Computed values

Cd8S6SeTe [#160], -1% [0001] uniaxial strain by r2SCAN50 -> volume 26.3 Å³/atom
Sn4Si3C [#156] by hybrid DFT (HSE06) (remark: without LO-TO splitting) -> top optical phonon 558 cm-1
TiIr2Zn [#123] by PET-OMAD-S (machine-learned potential) -> bulk modulus 229 GPa
Ni2Cu2Sn [#107] by DFT (r2SCAN) -> density of states within about 0.2 eV of the Fermi level 0.562 states/eV per atom